First-principles data

monoclinic Ba3La3AlGa2Si3 [C2]
functional: HSEsol
theoretical band gap: 0.00 eV

GeSi5 [I-4m2]
functional: HSE
theoretical band gap: 1.09 eV

CsInBr3 [Imm2]
functional: GGA-PBEsol
theoretical band gap: 2.62 eV

Mg6Pd2Al [P-3m1]
functional: optB88-vdW
theoretical band gap: 0.00 eV

Sn2O3 [C2/m], -1% biaxial strain in the (001) plane
functional: evGW0@r2SCAN
theoretical band gap: 2.53 eV

cubic calcium zinc gallium oxide CaZnGa4O8 [F-43m]
functional: HSE
theoretical band gap: 4.23 eV

KAg2RhF6 [R-3]
functional: PBEsol+DMFT
remark: doubtful: the run may have ended in a false, metastable or unconverged electronic or spin state
theoretical band gap: 1.43 eV

monoclinic molybdenum vanadium nitride MoV2N [C2/m]
functional: r²SCAN
theoretical band gap: 0.00 eV

orthorhombic rubidium gold iodide Rb4AuI3 [Cmmm], P = 6 GPa
functional: CAM-B3LYP
theoretical band gap: 6.56 eV

Cd2Ge2P3Sb [C2]
functional: r2SCAN+rVV10
theoretical band gap: 0.69 eV

orthorhombic KAu2PSe4 [I222]
functional: GW (G0W0 from r2SCAN)
theoretical band gap: 2.49 eV

orthorhombic strontium silver copper silicide SrAgCuSi2 [F222]
functional: HSE
theoretical band gap: 0.00 eV